Crystal, Symmetry, Functional, Remark, Enthalpy of mixing ΔH_mix from the Cm end members Ca3Bi3As2PS3 and Ca3Bi3As2PSe3 [meV atom⁻¹]
Ca3Bi3As2PSe2S, P1, WC, doubtful: it includes the strain energy of another functional's geometry, 2.587